DFT results

Within LDA, the (100) surface of Si2C (I-4m2) (6.5 Å film) is found to have a N(E) within ~0.2 eV of EF of 0.142 states/eV per atom. Within vdW-DF-cx, tetragonal Hf3Fe2In (P4/mmm, no. 123) is found to have a N(E) within ~0.2 eV of EF of 0.703 states/eV per atom. A thin (100)-oriented layer of ScNiSn (approximately 10 Å thick) was studied in BEEF-vdW, where its N(E) within ~0.2 eV of EF equals 0.625 states/eV per atom. monoclinic RuCoNi (C2/m, no. 12) was studied in r²SCAN, where its N(E) within ~0.2 eV of EF equals 1.207 states/eV per atom, its spin polarisation in the vicinity of the Fermi level equals -13.24 % and its highest spin magnetic moment among all atomic sites equals 1.968 μ_B.